Computed values

| compound | symmetry | case | theory | remark | result |
|---|---|---|---|---|---|
| nickel monohydride (NiH) | Fm-3m, No. 225 | B_i⁰, simulation box of 32 atoms | RPBE | - | electronic density of states near the Fermi level (within about 0.4 eV) 0.411 states/eV per atom |
| titanium chromium molybdenum nitride (Ti3CrMo2N6) | P-6, No. 174 | - | DFT (PBEsol) | - | electronic density of states near the Fermi level (within about 0.4 eV) 0.306 states/eV per atom; spin polarization around the Fermi energy 18.57 %; maximum atom-resolved spin moment 0.456 μ_B; mixing enthalpy with respect to P-6 TiMoN2 and P-6 TiCrN2 6.464 meV per atom |
| Mo12IrRhNi2 intermetallic | Fm-3, No. 202 | - | DFT (PBEsol) | - | electronic density of states near the Fermi level (within about 0.4 eV) 1.141 states/eV per atom |
| Pt3S2Se4 | P3m1, No. 156 | - | optB88-vdW | - | electronic density of states near the Fermi level (within about 0.4 eV) 0.220 states/eV per atom |
| ordered Zr0.5Ti0.5Si | Pmn21, No. 31 | - | DFT (PBEsol) | - | electronic density of states near the Fermi level (within about 0.4 eV) 0.365 states/eV per atom |
| vanadium molybdenum nitride (VMoN2) | P-3m1, No. 164 | - | AM05 | - | electronic density of states near the Fermi level (within about 0.4 eV) 0.470 states/eV per atom |
| hafnium tantalum selenide (HfTaSe4) | - | sheet | DFT-LDA | - | electronic density of states near the Fermi level (within about 0.4 eV) 0.382 states/eV per atom |
| Zn3Sn | Pmmn | - | r2SCAN meta-GGA | doubtful: it relaxed to a cell whose proportions differ from the given one's by over 8% | electronic density of states near the Fermi level (within about 0.4 eV) 0.318 states/eV per atom |